Calculated properties

Within ωB97M-V//r2SCAN+rVV10, the ligand transfer F* + Al(C2H5)3 → C2H5* + AlF(C2H5)2, which hands C2H5 to a top Hf atom (originally bonded to 5 F and 1 O) on F-covered amorphous HfO2 (6.7 F atoms/nm²) (1.19 nm² surface cell) (remark: not checked against measurements; one patch of a glass that a learned potential made; the surface is metastable, as it has a lower form) is found to have an adsorption energy before reaction (negative if bound) of -1.56 eV, a reaction energy (from the separated reactants to the separated products) of 0.12 eV, a reaction energy (from the separated reactants to the adsorbed products, before desorption) of -1.84 eV and a desorption energy of the gaseous product of 1.96 eV. The reaction B2H6(g) → BH3* + BH3(g) (dissociative adsorption; one BH3 stays on the C atom) at the two atoms of one dimer (bare Si and bare C) on otherwise H-covered Si(001)-2×1 (2.36 nm² cell) was studied in ωB97M-V//r2SCAN+rVV10 with a CCSD(T) cluster correction (remark: not checked against measurements), where its adsorption energy before reaction (negative if bound) equals -0.22 eV. Within r2SCAN+rVV10, the etch step F2(g) → 2 F (together on a further Si), with the surface's Ge-Si and Si-F parted (the first reaction of F2 near the Ge-Si back bond of (*Si)GeF3; once the site has reacted with 2 F2) on Si0.5Ge0.5(100)-(2×1), with one F on each dimer atom (reactant-state bonds at one Si centre: r(Si–Si) = 2.35/2.37/2.37 Å, r(Si–Ge) = 2.38 Å, cell area = 1.22 nm²) (remark: not checked against measurements; one random arrangement of the alloy) is found to have an adsorption energy before reaction (negative if bound) of -0.18 eV and a reaction energy (from the separated reactants to the product) of -6.96 eV. Within r2SCAN+rVV10, the reaction PH3(g) → PH2* + H* (dissociative adsorption) at two neighbouring rebonded atoms at a step's foot (bare Si and bare Si) on otherwise H-covered Si(001)-(2×1) with SB steps (rebonded) (4.73 nm² surface cell) (remark: not checked against measurements) is found to have an adsorption energy before reaction (negative if bound) of -0.96 eV and a reaction energy (from the separated reactants to the product) of -2.59 eV. Within HSE06-D3(BJ)//r2SCAN+rVV10 with a CCSD(T) cluster correction, the reaction SiH4(g) + Cl* → SiH3* + HCl(g) (exchange with a surface group; the two bonds swap partners) at a surface Ge atom on Cl-covered Ge(111) (1.25 nm² cell) (remark: not checked against measurements) is found to have an adsorption energy before reaction (negative if bound) of -0.17 eV, a reaction energy (from the separated reactants to the separated products) of 0.05 eV, a reaction energy (from the separated reactants to the adsorbed products, before desorption) of -0.13 eV and a desorption energy of the gaseous product of 0.18 eV. Within r2SCAN+rVV10, the etch step (*O)2Si(OH)2 + H3PO4(g) → (*O)Si(OH)2(OPO(OH)2) + *OH (H3PO4 breaking the Si-O back bond) on α-quartz SiO2(0001) with 9.7 geminal silanols per nm² (1.44 nm² cell) (remark: not checked against measurements) is found to have an adsorption energy before reaction (negative if bound) of -1.04 eV, a reaction energy (from the separated reactants to the product) of 0.01 eV and a reaction energy (from the separated reactants to the product, at the best site found) of -0.55 eV. Within RPBE//r2SCAN+rVV10, the ligand transfer F* + Al(C2H5)3 → C2H5* + AlF(C2H5)2, which hands C2H5 to a top Zn atom (originally bonded to 4 F and 1 O) on fluorinated wurtzite ZnO(10-10) with 11.9 F/nm² (1.34 nm² surface cell) (remark: not checked against measurements; a structure isn't fully relaxed; its electronic state is in doubt; the surface is metastable, as it has a lower form) is found to have an adsorption energy before reaction (negative if bound) of 0.17 eV. The reaction Pt(MeCp)Me3 → Pt(MeCp)Me2* + Me* (dissociative adsorption) on bare Ru(0001) (1.01 nm² cell) was studied in RPBE//r2SCAN+rVV10 (remark: not checked against measurements), where its adsorption energy before reaction (negative if bound) equals 0.57 eV and its reaction energy (from the separated reactants to the product, at the best site found) equals -0.41 eV. The reaction O-H* + InCl3 → O-InCl2* + HCl (first ligand exchange) on hydroxylated rutile SnO2(110) with 4.7 terminal and 4.7 bridging OH groups per nm² (1.29 nm² surface cell) was studied in rev-vdW-DF2//r2SCAN+rVV10 (remark: not checked against measurements; sensitive to the slab's thickness), where its adsorption energy before reaction (negative if bound) equals -1.37 eV and its reaction energy (from the separated reactants to the separated products, at the best site found) equals -0.38 eV. The reaction N-SiH2Cl* + H → N-SiHCl* + H2 (hydrogen abstraction by a radical; following N-H* + SiH2Cl2 → N-SiH2Cl* + HCl; the grafted Si is bonded to one NH of the surface) on β-Si3N4(0001) bearing 6.0 NH2 groups and 6.0 NH groups per nm² (1.50 nm² surface cell) was studied in ωB97M-V//r2SCAN+rVV10 with a CCSD(T) cluster correction (remark: not checked against measurements), where its adsorption energy before reaction (negative if bound) equals 0.01 eV, its reaction energy (from the separated reactants to the separated products) equals -0.50 eV, its reaction energy (from the separated reactants to the adsorbed products, before desorption) equals -0.55 eV and its desorption energy of the gaseous product equals 0.06 eV. Within r2SCAN+rVV10, the reaction C3H8(g) → CH(CH3)2* + H* (dissociative adsorption; CH(CH3)2 goes to the Ga adatom and H to the N rest atom) at an adatom and the nearest rest atom (bare Ga and bare N) on clean GaN(000-1) surface with gallium adatoms in a (2×2) arrangement (1.05 nm² surface cell) (remark: not checked against measurements) is found to have an adsorption energy before reaction (negative if bound) of -0.49 eV and a reaction energy (from the separated reactants to the product) of -2.58 eV. Within RPBE//r2SCAN+rVV10, the reaction (O)2TiCl2* + H2O → (O)2TiCl(OH)* + HCl (co-reactant's ligand exchange; following O-H* + TiCl4 → O-TiCl3* + HCl and then O-H* + O-TiCl3* → (O)2TiCl2* + HCl; the grafted Ti is bonded to two O of the surface) on hydroxylated anatase TiO2(001) with 4.7 terminal OH/nm² (1.28 nm² surface cell) (remark: not checked against measurements) is found to have an adsorption energy before reaction (negative if bound) of -0.17 eV, a reaction energy (from the separated reactants to the separated products) of 0.23 eV, a reaction energy (from the separated reactants to the adsorbed products, before desorption) of 0.06 eV and a desorption energy of the gaseous product of 0.17 eV.